Calculated properties

Compound  Space group  System  Theory  Remark  Core-level Cd 3d binding-energy shift (relative to the perfect crystal) [eV]
zinc-blende CdTe  #216  pair made of a vacancy on the Te sublattice and an In dopant on a Cd site, charge -1, atom: Cd with 1 Cd at 2.78 Å and 3 Te at 2.95 to 3.24 Å, 2.1 Å from the defect  PBEsol ΔSCF on r²SCAN geometries  such values missed their lab check, which had only other elements  -0.58